Simulation summary

MoS₂ (molybdenum disulfide), molybdenum-site iron (Fe_Mo) in a sheet, 14.3% Fe substitution / PW91 / work function 5.0 eV